Calculated properties

| Crystal | Functional | Ti-N bond length of the adsorbed species [angstrom] |
|---|---|---|
| Ti(NH3)CpCl adsorbed on N/Ti-terminated TiN(100) | rev-vdW-DF2 | 2.32 |